DFT results

Q: What does HSEsol give for orthorhombic PbHfS₃ in Pnma, #62?
A: The E_f is -1.25 eV per atom.